1. NiCo5 (P2/m): HISS (remark: doubtful: the cell isn't fully relaxed) electronic density of states near the Fermi level (within about 0.2 eV) 0.103 states/eV per atom, DOS spin polarization near E$_F$ 86.89 %, maximum spin magnetic moment on a single atom 2.378 Bohr magnetons
2. Cr$_2$InB (No. 194): mBEEF electronic density of states near the Fermi level (within about 0.2 eV) 0.469 states/eV per atom, DOS spin polarization near E$_F$ 23.84 %, maximum spin magnetic moment on a single atom 1.572 Bohr magnetons
3. TaNbN$_2$ (No. 26): r²SCAN+rVV10 electronic density of states near the Fermi level (within about 0.2 eV) 0.263 states/eV per atom
4. HfNi2Si2 (I4/mmm), at 5 GPa: PBEsol electronic density of states near the Fermi level (within about 0.2 eV) 0.527 states/eV per atom
5. MnCo (No. 51): LDA (VWN) electronic density of states near the Fermi level (within about 0.2 eV) 0.986 states/eV per atom, Fermi-surface average of v$_F$ 2.802 10⁵ m/s
6. TaNb3C4 (Pm-3m): r²SCAN electronic density of states near the Fermi level (within about 0.2 eV) 0.348 states/eV per atom
7. alpha′-Ag$_3$In: HSE06 electronic density of states near the Fermi level (within about 0.2 eV) 0.245 states/eV per atom, Fermi-surface average of v$_F$ 14.24 10⁵ m/s
8. RuCu$_8$ (No. 139), under an applied pressure of 6 GPa: N12 electronic density of states near the Fermi level (within about 0.2 eV) 0.631 states/eV per atom